Calculations on the (211) monoclinic ZrCr5P3 surface (P21/m) with r2SCAN yield a work function of 4.32 eV.